Calculated properties

r²SCAN run on PdIn(001) slab (P213), 5.2 Å thin film finished: workfunction = 4.45 eV
r²SCAN run on Sc4InGaN2 (P-6m2), neutral interstitial nitrogen (N_{i}), supercell size: 32 atoms, reference: pure elements finished: E_form = -0.93 eV
r²SCAN run on SrYGa (P4/nmm), neutral strontium vacancy (V_{Sr}), supercell size: 24 atoms, reference: pure elements finished: E_form = 2.30 eV
WC run on InSbSnS (R3m), magnesium dopant on an indium site (Mg_{In}), 1/8 substitution (remark: doubtful: it includes the strain energy of another functional's geometry) finished: energy of substitution = -0.30 eV
GGA-PBEsol run on Mg6FeO8 (Fm-3m) finished: N(E) within ~0.4 eV of EF = 0.268 states/eV per atom, DOS spin polarization near EF = -99.82 %, largest local magnetic moment (spin contribution) = 1.702 μB
HISS+SOC run on HfPt4S4Se6 (Cm) finished: conduction-band effective mass = 0.57 m0
optPBE-vdW run on IrCo4 (I4/mmm), neutral hydrogen interstitial defect (H_{i}), 25-atom host supercell finished: N(E) within ~0.4 eV of EF = 1.312 states/eV per atom, DOS spin polarization near EF = -27.72 %, total spin moment per cell = 28.08 μB, largest local magnetic moment (spin contribution) = 1.628 μB
LDA run on Cd2GeSiP4 (I-4) finished: second-order elastic constant C33 = 112.2 GPa, second-order elastic constant C44 = 55.07 GPa, Poisson's ratio (Voigt–Reuss–Hill average) = 0.291, aggregate compressional wave velocity VP = 5.634 km/s, transverse acoustic velocity vT in polycrystalline form = 3.061 km/s, Debye characteristic temperature from elastic data = 368.0 K
MACE-MPA-0 (machine-learned potential) run on Rh4Co5 (I4/mmm) (remark: without LO-TO splitting) finished: ω_max(Γ) = 226 cm⁻¹
CHGNet 0.3.0 (machine-learned potential) run on Pt8ZrSn7 (P-6m2), far pair (remark: doubtful: it relaxed to a cell whose proportions differ from the given one's by over 8%) finished: pair interaction energy E_int (negative values indicate attraction) = 0.025 eV
PBE0 run on BaGa2Te4 (Cccm) finished: calculated band gap Eg = 1.93 eV
HSE run on Mg8PSe7 (Imma), middle pair finished: calculated maximum gap around the Fermi energy = 1.648 eV, calculated gap between the highest occupied and lowest unoccupied levels = 1.464 eV, total spin moment per cell = 2 μB, largest local magnetic moment (spin contribution) = 0.492 μB, pair interaction energy E_int (negative values indicate attraction) = -0.032 eV